compound	system	method	remark	packing density with the lowest energy per molecule (out of 3.63, 4.15 and 4.84) [molecules/nm²]
bare Al(111)	ordered monolayer of the alkyne C14H26 (R-C≡CH → RCC* + ½ H2, R = dodecyl)	r2SCAN+rVV10 on rev-vdW-DF2 geometries	this kind of calculation missed its lab check	3.63